crystal & space group & theory & result \\
\hline
alluaudite-type NaMn$_3$(HPO$_4$)$_2$(PO$_4$) & - & r2SCAN+U & field gradient Vzz (Na) -1.08 ×10²¹ V/m²; field gradient's asymmetry (Na) 0.82; quadrupole coupling size (Na) 2.72 MHz; highest NQR line (Na) 1.50 MHz; field gradient Vzz (H) 1.70 ×10²¹ V/m²; field gradient's asymmetry (H) 0.27 \\
CsGaSb2 & C2/c & r2SCAN+rVV10 & field gradient Vzz (Cs) 3.23 ×10²¹ V/m²; field gradient's asymmetry (Cs) 0.30; quadrupole coupling size (Cs) 0.268 MHz; highest NQR line (Cs) 0.057 MHz; field gradient Vzz (Ga) 1.33 ×10²¹ V/m²; field gradient's asymmetry (Ga) 0.93 \\
orthorhombic Ba$_5$AuP$_2$O & Cmc2$_1$ & r2SCAN+rVV10 & field gradient Vzz (O) -2.96 ×10²¹ V/m²; field gradient's asymmetry (O) 0.16; quadrupole coupling size (O) 1.84 MHz; highest NQR line (O) 0.548 MHz \\
monoclinic CaZr(AsO$_4$)$_2$ & C2/m & DFT-r2SCAN & field gradient Vzz (Ca) -3.99 ×10²¹ V/m²; field gradient's asymmetry (Ca) 0.82; quadrupole coupling size (Ca) 3.93 MHz; highest NQR line (Ca) 0.782 MHz; field gradient Vzz (Zr) -8.62 ×10²¹ V/m²; field gradient's asymmetry (Zr) 0.35 \\